ordered Sn0.2Ge0.4Si0.4 (R3m, no. 160) by PET-OMAD-S (machine-learned potential) → shear modulus (Hill average) 30.14 GPa, Young's modulus (Hill average) 78.29 GPa, elastic constant C11 104.2 GPa, elastic constant C12 41.05 GPa, elastic constant C13 43.21 GPa, elastic constant C33 121.4 GPa
ScTaO4 (P21) by LDA → electron effective mass 1.89 m_e